Relaxed structures from a DFT study of an Al vacancy near the interface of Si3N4 on the polar faces of Al0.25Ga0.75N

They can include metastable forms and reference structures, such as a clean host or a free molecule. Learned potentials proposed many of the starting structures, and made any amorphous part.

A periodic cell (Al19Ga55H21N146Si50, charge +4, net moment 1 μB), relaxed in r2SCAN:
291
Lattice="11.4786 0 0 -0.4415 11.4701 0 -0.3003 -0.2072 23.7841" pbc="T T T"
H 7.296 10.359 0.011
N 0.011 6.656 0.449
N 10.208 1.229 0.473
N 9.169 4.432 0.676
Ga 1.856 7.101 0.678
N 2.158 8.981 0.7
N 6.982 2.02 0.788
N 6.082 5.054 0.755
N 10.574 9.705 0.791
N 4.306 11.134 0.784
N 3.789 2.8 0.88
N 0.768 3.575 0.859
N 8.302 7.388 0.911
N 5.253 8.094 0.855
N 1.649 0.449 0.984
N 3.114 5.888 1.002
N 7.481 10.457 0.999
Ga 8.744 2.513 1.21
Al 0.407 1.712 1.329
Ga 10.132 7.885 1.257
Al 9.26 10.996 1.287
Ga 6.55 0.309 1.398
Ga 3.375 0.945 1.433
Ga 5.683 3.233 1.385
Ga 10.938 4.901 1.354
Ga 7.82 5.589 1.433
Ga 3.934 9.367 1.443
Al 0.842 10.211 1.36
Ga 2.556 4.205 1.506
Al 4.815 6.336 1.495
Ga 6.99 8.666 1.517
N 8.802 2.493 3.237
N 10.128 7.849 3.245
N 9.266 10.937 3.215
N 0.371 1.769 3.261
N 10.971 4.82 3.284
N 5.058 6.407 3.292
N 0.876 10.051 3.284
N 6.556 0.226 3.356
N 3.5 1.003 3.394
N 5.666 3.337 3.359
N 7.88 5.531 3.363
N 6.98 8.669 3.435
N 3.929 9.348 3.38
N 2.57 4.215 3.613
Ga 1.694 0.488 3.899
Ga 10.095 1.226 3.937
Ga 7.009 2.023 3.921
Ga 9.169 4.238 3.94
Al 6.1 5.088 3.933
Ga 8.277 7.346 3.946
Ga 10.552 9.65 3.923
Ga 0.707 3.479 4.02
Al 5.248 8.06 3.968
Ga 7.484 10.457 3.953
Ga 4.4 11.2 4.021
Ga 3.976 2.764 4.057
Ga 11.121 6.5 4.075
Al 2.262 9.197 4.086
N 2.497 5.459 4.235
N 2.671 5.56 5.511
N 6.128 4.997 5.841
N 1.704 0.412 5.875
N 10.098 1.193 5.884
N 6.996 1.937 5.896
N 0.745 3.471 5.94
N 9.269 4.262 5.89
N -0.063 6.528 5.926
N 8.336 7.338 5.889
N 5.198 8.108 5.869
N 2.181 8.801 5.865
N 10.541 9.625 5.867
N 7.432 10.446 5.909
N 3.93 2.676 5.968
N 4.38 11.083 5.968
Al 1.671 7.077 6.431
Al 6.559 0.193 6.538
Ga 8.766 2.459 6.525
Ga 7.921 5.524 6.497
Ga 7.012 8.654 6.503
Al 3.929 9.334 6.547
Ga 3.467 0.889 6.588
Ga 0.366 1.658 6.585
Ga 5.699 3.22 6.569
Ga 2.549 3.849 6.567
Al 10.973 4.737 6.564
Ga 5.064 6.361 6.57
Ga 10.08 7.881 6.558
Ga 0.803 10.126 6.578
Ga 9.209 10.896 6.551
N 1.75 7.032 8.302
N 6.539 0.184 8.434
N 10.998 4.754 8.429
N 7.831 5.522 8.423
N 6.949 8.594 8.436
N 3.925 9.293 8.411
N 3.425 0.958 8.533
N 0.424 1.655 8.535
N 8.766 2.469 8.457
N 5.64 3.25 8.508
N 2.616 3.96 8.482
N 4.832 6.28 8.454
N 10.115 7.877 8.472
N 0.854 10.144 8.518
N 9.22 10.88 8.491
Ga 9.198 4.276 9.049
Ga -0.031 6.566 9.029
Ga 8.317 7.328 9.027
Al 5.231 8.076 9.049
Ga 10.088 1.198 9.135
Ga 6.994 1.959 9.113
Al 3.914 2.706 9.125
Al 6.127 4.984 9.077
Ga 3.02 5.767 9.088
Ga 2.162 8.81 9.112
Ga 7.435 10.382 9.098
Ga 4.32 11.102 9.09
Al 1.723 0.41 9.193
Ga 0.834 3.47 9.161
Ga 10.559 9.664 9.213
N -0.007 6.614 10.938
N 8.343 7.354 10.922
N 5.21 8.052 10.916
N 3.908 2.726 11.018
N 9.194 4.289 10.957
N 6.13 4.975 10.956
N 2.97 5.799 11.034
N 7.434 10.384 11.047
N 4.266 11.014 11.016
N 1.683 0.416 11.1
N 10.071 1.268 11.066
N 7.043 1.954 11.072
N 0.823 3.464 11.144
N 2.18 8.762 11.066
N 10.559 9.725 11.207
Ga 10.964 4.843 11.541
Ga 6.47 0.138 11.601
Al 8.791 2.555 11.597
Ga 5.678 3.198 11.642
Ga 7.866 5.6 11.6
Ga 4.789 6.246 11.567
Ga 10.099 7.874 11.605
Ga 6.987 8.573 11.57
Al 3.926 9.235 11.616
Ga 3.469 0.92 11.735
Al 0.352 1.67 11.677
Al 1.671 7.038 11.684
Ga 2.613 4.008 11.769
Ga 9.132 10.998 11.782
Ga 0.939 10.078 11.878
H 3.663 1.088 13.299
H 0.235 1.505 13.255
N 6.11 0.005 13.429
N 8.936 2.938 13.395
N 6.968 8.271 13.449
N 10.776 5.195 13.454
N 8.055 5.761 13.508
N 4.984 6.102 13.465
N 9.985 7.805 13.491
N 1.402 7.109 13.555
N 4.048 8.68 13.555
N 2.99 4.225 13.702
N 9.041 -0.021 13.803
N 5.592 3.13 13.758
N 1.552 9.799 13.809
H 6.574 3.376 13.947
H -0.04 4.526 13.879
H 4.248 9.617 13.948
Si 9.132 4.558 13.95
Si 8.387 7.411 14.015
Si -0.225 6.831 14.123
Si 5.48 7.623 14.055
H 0.447 2.67 14.31
Si 4.615 4.647 14.251
Si 2.377 8.326 14.327
H 9.342 10.959 14.364
Si 5.667 1.335 14.464
Si 6.979 11.163 14.488
Si 8.859 1.71 14.572
N 0.534 3.417 15.014
Si 0.889 10.598 15.102
N 7.289 1.368 15.162
Si 2.123 3.957 15.175
N 1.537 0.806 15.361
N 10.668 10.659 15.529
N 9.184 4.323 15.618
N 8.456 7.867 15.713
N 4.667 0.515 15.761
N 10.105 1.845 15.774
N 3.314 2.803 15.754
N 5.681 7.657 15.76
N 6.581 10.178 15.794
N -0.393 6.803 15.87
N 4.733 4.849 15.968
N 2.804 8.049 16.013
Si -0.095 0.814 16.134
Si 3.031 1.179 16.118
Si 10.597 3.471 16.051
H 9.015 5.121 16.218
N 1.947 5.3 16.263
Si 7.029 8.592 16.305
N 1.277 10.027 16.741
Si 9.794 7.6 16.751
Si 4.368 7.954 16.755
Si 5.272 10.884 16.783
Si 4.572 3.38 16.877
H 6.444 2.088 16.95
Si 0.48 5.78 17.018
Si 3.446 5.43 17.068
Si -0.372 10.205 17.151
N 4.232 9.605 17.376
N 11.073 4.231 17.481
Si 2.501 9.185 17.457
N 5.704 2.38 17.596
H 6.799 6.047 17.682
N 2.599 1.373 17.771
N 10.289 8.93 17.797
N -0.13 0.329 17.863
N 9.385 6.448 17.942
N 6.839 0.136 18.039
N 3.484 4.018 18.048
N 4.059 6.727 17.965
N 7.067 8.781 18.014
H 1.923 0.688 18.093
N 0.591 6.775 18.447
H 8.74 2.159 18.506
Si 7.91 6.005 18.644
Si 7.364 10.375 18.738
Si 2.659 2.742 18.798
Si 10.052 3.906 18.919
Si 5.912 1.284 19.032
N 9.64 2.224 18.976
N 8.347 4.446 19.206
Si 10.547 6.537 19.223
N 2.103 8.875 19.196
Si 10.355 0.7 19.268
N 8.971 10.69 19.359
Si 10.102 9.315 19.501
Si 6.479 8.148 19.573
Si 4.269 6.307 19.692
N 4.967 -0.041 19.836
N 1.287 3.045 19.82
Si 1.598 7.293 19.782
N 10.925 5.007 19.943
N 3.799 2.328 19.982
N 5.408 4.92 20.023
N 2.553 5.879 20.125
N 7.47 6.879 20.094
N 4.874 7.952 20.143
N 6.383 2.492 20.247
N 9.884 7.789 20.182
N 6.626 9.776 20.179
Si 7.097 4.057 20.292
N 2.131 0.35 20.362
Si 1.707 10.095 20.433
Si 1.127 4.674 20.454
N -0.035 9.903 20.465
Si 4.879 3.391 20.625
Si 3.759 0.774 20.665
Si 4.77 9.761 20.671
Si 1.113 1.618 20.909
N 10.977 0.958 20.995
H -0.399 10.715 20.98
Si 8.651 7.398 21.306
N 0.693 7.388 21.426
H 0.177 8.272 21.395
N 3.119 9.911 21.554
Si 7.251 10.117 21.772
N 8.363 0.305 22.016
N 7.32 4.325 22.037
N 0.764 4.857 22.178
N 9.485 6.031 22.184
N 8.185 8.762 22.19
H 7.551 0.865 22.304
Si 9.803 1.276 22.35
N 4.474 3.687 22.28
N 5.523 10.183 22.275
N 4.045 0.99 22.356
N 1.642 2.318 22.41
N 10.103 3.06 22.39
Si -0.253 6.235 22.387
H 5.465 6.176 22.388
Si 8.924 4.41 22.675
Si 5.748 4.783 22.788
Si 4.048 10.877 22.808
Si 3.391 2.464 22.915
Si 0.359 3.379 22.895
H 1.985 8.986 23.483
H 10.209 9.481 23.549
H 4.997 7.964 23.619
H 7.923 7.338 23.682

A periodic cell (Al19Ga55H21N146Si50, net moment 1 μB), relaxed in r2SCAN:
291
Lattice="11.4786 0 0 -0.4415 11.4701 0 -0.3003 -0.2072 23.7841" pbc="T T T"
H 7.285 10.341 0.013
N 10.203 1.207 0.472
N 0.044 6.634 0.524
N 9.181 4.41 0.673
N 6.109 5.021 0.728
N 6.995 1.986 0.778
N 3.842 2.728 0.818
N 0.756 3.534 0.829
N 5.255 8.083 0.833
N 2.134 8.918 0.806
N 10.568 9.686 0.819
N 4.309 11.094 0.772
N 1.642 0.432 0.947
N 8.304 7.374 0.915
N 7.476 10.435 0.999
N 3.119 5.829 1.053
Ga 8.746 2.501 1.24
Ga 10.139 7.862 1.332
Al 9.256 10.975 1.312
Ga 6.541 0.285 1.421
Ga 3.367 0.907 1.436
Al 0.406 1.69 1.355
Ga 5.694 3.197 1.385
Ga 10.956 4.878 1.394
Ga 7.841 5.573 1.44
Al 4.83 6.306 1.376
Ga 1.777 7.081 1.361
Al 0.846 10.199 1.407
Ga 2.586 4.097 1.462
Ga 6.988 8.644 1.53
Ga 3.907 9.339 1.477
N 5.152 6.431 3.213
N 9.227 10.938 3.229
N 0.335 1.745 3.27
N 8.788 2.512 3.251
N 5.664 3.317 3.346
N 2.494 3.751 3.329
N 10.956 4.843 3.308
N 1.492 7.332 3.259
N 10.073 7.851 3.291
N 0.855 10.099 3.319
N 6.529 0.209 3.368
N 3.499 0.938 3.383
N 7.844 5.539 3.363
N 6.952 8.638 3.44
N 3.895 9.322 3.405
Ga 1.682 0.464 3.925
Ga 7.001 2.011 3.935
Ga 10.545 9.65 3.931
Ga 10.084 1.233 3.95
Ga 3.945 2.723 4.023
Ga 0.741 3.508 4.006
Ga 9.201 4.277 3.96
Al 6.112 5.028 3.981
Ga -0.089 6.594 4.019
Ga 8.311 7.347 3.976
Al 5.22 8.119 4.022
Al 2.149 8.908 4.023
Ga 7.462 10.445 3.972
Ga 4.353 11.14 4.039
N 1.689 0.463 5.896
N 10.09 1.225 5.9
N 6.984 1.958 5.904
N 3.898 2.74 5.945
N 0.757 3.539 5.938
N 9.248 4.299 5.907
N 6.104 5.038 5.855
N 8.325 7.361 5.911
N 5.186 8.132 5.89
N 2.16 8.861 5.905
N 10.532 9.652 5.882
N 7.418 10.456 5.923
N 2.978 5.837 6.002
N -0.049 6.558 5.95
N 4.367 11.124 5.988
Al 6.544 0.212 6.538
Ga 8.757 2.498 6.522
Ga 5.666 3.262 6.548
Ga 2.568 4.066 6.516
Al 10.977 4.803 6.543
Ga 7.865 5.559 6.502
Ga 4.742 6.308 6.496
Al 1.72 7.086 6.492
Ga 10.102 7.876 6.539
Ga 6.967 8.641 6.509
Al 3.89 9.36 6.537
Ga 9.206 10.914 6.55
Ga 3.45 0.959 6.576
Ga 0.379 1.735 6.573
Ga 0.825 10.148 6.559
N 6.533 0.215 8.44
N 10.986 4.791 8.433
N 7.824 5.552 8.436
N 1.705 7.112 8.396
N 3.918 9.328 8.422
N 3.419 0.996 8.534
N 0.411 1.697 8.54
N 8.753 2.501 8.461
N 5.628 3.283 8.501
N 2.602 3.989 8.5
N 4.835 6.317 8.482
N 10.096 7.913 8.478
N 6.94 8.627 8.451
N 0.84 10.196 8.53
N 9.207 10.914 8.499
Ga 9.194 4.312 9.038
Ga -0.047 6.607 9.037
Ga 8.307 7.359 9.02
Al 5.218 8.085 9.034
Ga 10.082 1.234 9.119
Ga 6.976 1.997 9.1
Al 3.892 2.754 9.111
Ga 0.84 3.515 9.143
Al 6.101 5.035 9.055
Ga 3.015 5.814 9.063
Ga 2.146 8.858 9.122
Ga 7.423 10.407 9.089
Ga 4.306 11.131 9.073
Al 1.714 0.454 9.18
Ga 10.554 9.693 9.196
N 6.126 4.999 10.95
N 8.338 7.379 10.928
N 5.208 8.088 10.921
N 3.902 2.761 11.011
N 9.188 4.312 10.96
N 2.96 5.841 11.028
N -0.025 6.642 10.958
N 7.428 10.409 11.049
N 4.26 11.049 11.013
N 1.685 0.455 11.107
N 10.065 1.294 11.062
N 7.037 1.978 11.07
N 0.812 3.493 11.144
N 2.176 8.808 11.088
N 10.555 9.754 11.214
Ga 10.962 4.866 11.532
Ga 6.463 0.165 11.593
Al 8.782 2.578 11.586
Ga 5.668 3.229 11.635
Ga 7.855 5.619 11.589
Ga 4.775 6.271 11.551
Ga 10.094 7.9 11.607
Ga 6.979 8.595 11.567
Al 3.925 9.267 11.612
Ga 3.476 0.969 11.719
Al 0.347 1.706 11.665
Al 1.668 7.068 11.674
Ga 2.601 4.061 11.779
Ga 9.127 11.024 11.761
Ga 0.94 10.116 11.874
H 0.217 1.503 13.241
H 3.739 1.127 13.3
N 6.091 0.002 13.423
N 8.939 2.945 13.392
N 10.789 5.201 13.459
N 8.07 5.771 13.505
N 5.003 6.111 13.452
N 1.393 7.149 13.549
N 9.99 7.819 13.5
N 6.978 8.283 13.454
N 4.055 8.693 13.56
N 5.574 3.142 13.728
N 2.951 4.274 13.656
N 9.019 -0.004 13.807
N 1.572 9.829 13.819
H 6.547 3.391 13.946
H -0.02 4.535 13.875
Si 9.144 4.566 13.94
Si 8.393 7.415 14.009
Si 5.486 7.617 14.043
H 4.259 9.627 13.955
Si -0.215 6.841 14.116
Si 4.554 4.656 14.209
H 0.44 2.649 14.293
Si 2.381 8.341 14.316
Si 5.596 1.339 14.443
H 9.318 10.97 14.357
Si 6.954 11.182 14.486
Si 8.834 1.72 14.57
N 0.549 3.386 15.004
N 7.254 1.383 15.145
Si 2.171 3.897 15.116
Si 0.893 10.603 15.11
N 1.522 0.805 15.375
N 10.667 10.647 15.535
N 9.2 4.321 15.609
N 3.368 2.737 15.707
N 8.464 7.857 15.717
N 4.654 0.46 15.77
N 10.091 1.836 15.774
N 5.687 7.652 15.755
N 6.586 10.174 15.789
N 4.709 4.836 15.942
N -0.382 6.794 15.87
Si 10.615 3.457 16.028
N 2.804 8.045 16.008
Si -0.103 0.808 16.135
Si 3.02 1.176 16.14
H 9.045 5.116 16.214
N 1.95 5.253 16.244
Si 7.033 8.586 16.295
Si 9.806 7.586 16.749
Si 4.369 7.928 16.747
Si 4.538 3.344 16.834
N 1.283 10.024 16.753
Si 5.266 10.861 16.775
H 6.423 2.065 16.916
Si 3.443 5.394 17.049
Si 0.501 5.752 17.003
Si -0.367 10.199 17.154
N 4.244 9.574 17.387
N 11.076 4.209 17.469
Si 2.508 9.165 17.451
N 5.698 2.365 17.575
H 6.814 6.047 17.688
N 2.59 1.35 17.788
N 10.301 8.916 17.797
N -0.146 0.316 17.863
N 9.402 6.435 17.943
N 6.856 0.119 18.028
N 4.054 6.7 17.951
N 7.084 8.766 18.009
N 3.493 4.005 18.052
H 2.027 0.616 18.19
N 0.61 6.745 18.443
H 8.76 2.137 18.482
Si 7.93 5.992 18.645
Si 7.373 10.359 18.733
Si 2.667 2.733 18.786
Si 10.066 3.885 18.906
Si 5.919 1.274 19.001
N 9.644 2.205 18.982
N 8.359 4.426 19.185
Si 10.571 6.512 19.225
N 2.109 8.849 19.191
Si 10.361 0.683 19.277
N 8.979 10.67 19.364
Si 10.112 9.296 19.498
Si 6.503 8.124 19.571
Si 4.277 6.278 19.669
N 4.979 -0.063 19.805
N 1.295 3.028 19.819
Si 1.609 7.268 19.792
N 10.932 4.977 19.935
N 3.807 2.304 19.974
N 5.432 4.903 20.008
N 2.569 5.86 20.13
N 7.501 6.861 20.1
N 4.895 7.923 20.125
N 6.398 2.474 20.222
N 9.904 7.77 20.173
N 6.641 9.754 20.173
Si 7.117 4.036 20.279
N 2.142 0.319 20.363
Si 1.719 10.064 20.435
Si 1.13 4.655 20.465
N -0.026 9.888 20.456
Si 3.775 0.744 20.643
Si 4.894 3.372 20.595
Si 4.783 9.739 20.654
Si 1.128 1.597 20.905
N 10.989 0.935 20.997
H -0.386 10.703 20.97
Si 8.696 7.373 21.32
N 0.71 7.37 21.414
H 0.17 8.236 21.372
N 3.14 9.879 21.531
Si 7.264 10.095 21.769
N 8.371 0.284 22.014
N 7.361 4.311 22.016
N 0.787 4.835 22.184
N 9.548 6.028 22.21
N 8.209 8.746 22.175
N 4.077 0.947 22.322
N 4.507 3.655 22.252
N 5.533 10.151 22.259
H 7.568 0.828 22.354
Si 9.811 1.258 22.371
N 1.671 2.299 22.39
N 10.116 3.038 22.372
H 5.487 6.138 22.373
Si -0.163 6.244 22.492
Si 8.964 4.403 22.681
Si 5.784 4.744 22.766
Si 4.054 10.835 22.806
Si 3.428 2.417 22.884
Si 0.374 3.353 22.891
H 4.999 8.003 23.603
H 1.914 8.709 23.569
H 10.214 9.452 23.579
H 7.945 7.322 23.687

A periodic cell (Al19Ga55H21N146Si50, charge +4, net moment 1 μB), relaxed in r2SCAN:
291
Lattice="11.4786 0 0 -0.4415 11.4701 0 -0.3003 -0.2072 23.7841" pbc="T T T"
H 7.275 10.302 0.01
N 10.206 1.186 0.461
N 0.063 6.602 0.582
N 9.175 4.389 0.673
N 6.093 5.013 0.741
N 6.995 1.963 0.783
N 3.83 2.693 0.81
N 0.743 3.501 0.816
N 10.572 9.659 0.815
N 4.297 11.055 0.769
N 8.298 7.358 0.916
N 5.236 8.036 0.868
N 2.115 8.815 0.936
N 1.638 0.373 0.988
N 7.47 10.41 0.996
Ga 2.566 4.096 1.076
N 3.117 5.78 1.056
Ga 8.753 2.478 1.196
Al 0.405 1.647 1.311
Ga 5.707 3.193 1.339
Ga 10.128 7.844 1.304
Al 9.252 10.95 1.279
Ga 6.539 0.256 1.394
Ga 3.369 0.858 1.391
Ga 10.933 4.864 1.364
Ga 7.828 5.562 1.429
Al 0.837 10.141 1.432
Al 4.82 6.271 1.508
Ga 1.785 6.976 1.47
Ga 6.972 8.621 1.526
Ga 3.912 9.302 1.488
N 0.384 1.75 3.249
N 8.818 2.504 3.231
N 9.252 10.935 3.211
N 5.691 3.331 3.32
N 10.961 4.849 3.293
N 5.045 6.405 3.303
N 10.103 7.847 3.28
N 0.875 10.029 3.348
N 6.531 0.21 3.356
N 3.498 0.934 3.358
N 7.863 5.534 3.36
N 6.972 8.66 3.443
N 3.897 9.305 3.425
N 1.776 6.994 3.614
Ga 1.694 0.419 3.914
Ga 10.08 1.206 3.934
Ga 7.052 1.996 3.904
Ga 9.156 4.273 3.943
Al 6.089 5.098 3.938
Ga 10.543 9.647 3.938
Ga 0.497 3.445 4.036
Ga 8.298 7.35 3.955
Al 5.243 8.062 3.98
Ga 7.472 10.446 3.952
Ga 4.38 11.093 4.028
Ga 4.185 2.525 4.051
Ga -0.174 6.595 4.055
Al 2.179 8.883 4.075
N 2.384 5.874 4.233
N 2.559 5.912 5.501
N 6.111 5.043 5.842
N 1.685 0.489 5.879
N 10.094 1.242 5.88
N 6.978 1.977 5.88
N 3.89 2.783 5.887
N 0.748 3.556 5.9
N 9.254 4.298 5.891
N 8.302 7.376 5.899
N 5.173 8.162 5.882
N 2.15 8.921 5.943
N 10.521 9.673 5.886
N 7.418 10.487 5.909
N -0.117 6.59 5.97
N 4.363 11.151 5.977
Al 6.545 0.233 6.536
Ga 8.754 2.501 6.523
Ga 2.536 4.024 6.469
Ga 7.909 5.568 6.502
Al 1.575 7.246 6.524
Ga 6.991 8.695 6.509
Ga 3.435 0.952 6.582
Ga 0.364 1.72 6.585
Ga 5.694 3.279 6.557
Al 10.947 4.828 6.561
Ga 5.056 6.422 6.579
Ga 10.044 7.924 6.564
Al 3.887 9.397 6.559
Ga 0.796 10.196 6.582
Ga 9.198 10.937 6.557
N 6.53 0.228 8.432
N 2.61 4.037 8.408
N 10.985 4.798 8.427
N 7.819 5.562 8.427
N 1.717 7.106 8.367
N 6.936 8.638 8.444
N 3.917 9.347 8.429
N 3.413 1.021 8.519
N 0.414 1.716 8.528
N 8.751 2.51 8.452
N 5.624 3.294 8.486
N 4.822 6.33 8.46
N 10.092 7.928 8.487
N 0.834 10.208 8.535
N 9.207 10.929 8.496
Ga 9.188 4.313 9.049
Ga -0.061 6.615 9.048
Ga 8.302 7.371 9.037
Ga 10.077 1.244 9.132
Ga 6.981 1.998 9.107
Al 3.894 2.771 9.098
Ga 0.833 3.53 9.137
Al 6.115 5.028 9.074
Ga 3.005 5.829 9.085
Al 5.218 8.128 9.059
Ga 2.149 8.882 9.136
Ga 7.425 10.423 9.1
Ga 4.31 11.153 9.086
Al 1.71 0.465 9.192
Ga 10.546 9.711 9.222
N 8.336 7.382 10.933
N 5.205 8.087 10.927
N 3.896 2.771 10.993
N 9.188 4.315 10.957
N 6.123 5.004 10.952
N 2.964 5.834 11.031
N -0.02 6.645 10.954
N 7.43 10.414 11.048
N 4.258 11.056 11.013
N 1.68 0.457 11.1
N 10.066 1.301 11.062
N 7.034 1.985 11.064
N 0.824 3.503 11.123
N 2.176 8.804 11.085
N 10.553 9.758 11.22
Ga 10.958 4.871 11.54
Ga 6.466 0.167 11.597
Al 8.783 2.581 11.594
Ga 5.668 3.227 11.634
Ga 7.861 5.625 11.602
Ga 4.783 6.276 11.568
Ga 10.092 7.905 11.618
Ga 6.983 8.603 11.58
Al 3.923 9.273 11.629
Ga 3.466 0.964 11.723
Al 0.348 1.711 11.667
Al 1.663 7.072 11.683
Ga 2.608 4.046 11.765
Ga 9.128 11.029 11.782
Ga 0.936 10.114 11.886
H 0.234 1.544 13.244
H 3.682 1.13 13.288
N 6.115 0 13.423
N 8.931 2.942 13.395
N 10.779 5.196 13.455
N 8.057 5.766 13.511
N 4.985 6.108 13.465
N 9.992 7.809 13.502
N 6.976 8.278 13.456
N 1.407 7.114 13.557
N 4.056 8.689 13.563
N 5.597 3.131 13.746
N 2.997 4.231 13.698
N 9.045 -0.018 13.8
N 1.564 9.804 13.812
H 6.581 3.373 13.931
H -0.037 4.525 13.876
Si 9.134 4.561 13.952
Si 8.394 7.412 14.021
H 4.253 9.62 13.968
Si -0.218 6.83 14.127
Si 5.486 7.626 14.057
Si 4.625 4.648 14.248
H 0.453 2.668 14.298
Si 2.385 8.326 14.329
H 9.347 10.96 14.357
Si 5.666 1.328 14.457
Si 6.983 11.156 14.485
Si 8.859 1.71 14.57
N 0.542 3.412 15.005
Si 0.895 10.591 15.106
N 7.289 1.362 15.158
Si 2.134 3.944 15.171
N 1.537 0.8 15.359
N 10.673 10.646 15.53
N 9.193 4.319 15.619
N 3.327 2.787 15.743
N 8.468 7.848 15.721
N 4.672 0.496 15.755
N 10.111 1.837 15.769
N 5.691 7.642 15.762
N 6.59 10.161 15.787
N -0.378 6.788 15.875
Si 10.608 3.462 16.043
N 4.746 4.832 15.966
N 2.812 8.034 16.014
Si -0.094 0.802 16.134
Si 3.036 1.165 16.111
H 9.028 5.112 16.226
N 1.961 5.281 16.266
Si 7.04 8.574 16.306
N 1.288 10.018 16.742
Si 9.808 7.58 16.758
Si 4.378 7.934 16.757
Si 5.282 10.864 16.778
H 6.458 2.066 16.936
Si 4.586 3.357 16.869
Si 0.494 5.76 17.023
Si 3.46 5.406 17.069
Si -0.362 10.189 17.151
N 4.243 9.586 17.374
N 11.088 4.208 17.478
Si 2.509 9.165 17.454
N 5.72 2.354 17.587
H 6.816 6.038 17.703
N 2.611 1.354 17.766
N 10.309 8.908 17.799
N -0.123 0.313 17.86
N 6.872 0.11 18.027
N 3.504 3.993 18.048
N 9.409 6.426 17.95
N 4.071 6.704 17.963
N 7.088 8.752 18.014
H 1.939 0.666 18.089
H 8.763 2.133 18.482
N 0.611 6.74 18.459
Si 7.938 5.984 18.654
Si 7.386 10.344 18.736
Si 2.675 2.719 18.795
Si 10.072 3.876 18.916
Si 5.946 1.253 19.017
N 9.65 2.196 18.977
N 8.367 4.418 19.197
Si 10.571 6.502 19.238
N 2.118 8.838 19.187
Si 10.364 0.672 19.264
N 8.99 10.659 19.358
Si 10.123 9.285 19.502
Si 6.516 8.11 19.578
Si 4.288 6.278 19.686
N 4.999 -0.078 19.807
N 1.303 3.016 19.819
Si 1.618 7.261 19.797
N 3.81 2.292 19.984
N 5.431 4.891 20.015
N 10.938 4.967 19.951
N 2.575 5.845 20.131
N 7.512 6.849 20.115
N 4.906 7.914 20.134
N 6.408 2.464 20.234
N 9.916 7.761 20.188
N 6.653 9.741 20.177
N 2.151 0.306 20.338
Si 7.122 4.032 20.285
Si 1.723 10.049 20.426
Si 1.141 4.648 20.461
N -0.017 9.872 20.463
Si 3.783 0.719 20.629
Si 4.905 3.357 20.601
Si 4.796 9.717 20.652
Si 1.132 1.572 20.886
N 10.992 0.924 20.988
H -0.378 10.681 20.982
Si 8.706 7.372 21.331
N 0.727 7.36 21.44
H 0.184 8.225 21.395
N 3.143 9.861 21.523
Si 7.269 10.077 21.772
N 8.367 0.271 22.003
N 7.353 4.318 22.027
N 0.798 4.809 22.197
N 9.567 6.026 22.245
N 8.219 8.738 22.199
H 7.554 0.832 22.285
N 4.08 0.91 22.319
Si 9.804 1.235 22.334
N 4.509 3.633 22.263
N 5.54 10.126 22.266
N 1.658 2.263 22.393
N 10.098 3.021 22.366
H 5.458 6.14 22.378
Si -0.143 6.23 22.497
Si 8.956 4.405 22.675
Si 3.438 2.376 22.842
Si 0.336 3.317 22.844
Si 5.769 4.753 22.77
Si 4.052 10.791 22.791
H 4.966 7.916 23.633
H 10.234 9.434 23.573
H 7.935 7.323 23.689
H 1.853 8.519 23.696
